Calculated properties

compound, system, theory, remark, result
gaseous Te(SiMe3)Cl, name: chloro(trimethylsilyl)tellurium, CCSD(T)//ωB97X-D3(BJ), not checked against measurements, vertical ionization energy 8.19 eV; adiabatic ionization energy 7.97 eV; vertical electron affinity 0.60 eV; adiabatic electron affinity 1.72 eV; anion vertical detachment energy 2.72 eV
gaseous MoI2, name: molybdenum diiodide, r2SCAN-D4//ωB97X-D3(BJ), not checked against measurements, vertical ionization energy 7.96 eV; adiabatic ionization energy 7.99 eV; adiabatic electron affinity 2.79 eV